{"compound": "Ti5NbRu6", "space_group": "Immm, orthorhombic", "system": "neutral Ti vacancy (VTi) (site 2 of 3), supercell of 24 atoms", "method": "DFT (r2SCAN)", "density of states within about 0.4 eV of the Fermi level [states/eV per atom]": 0.310}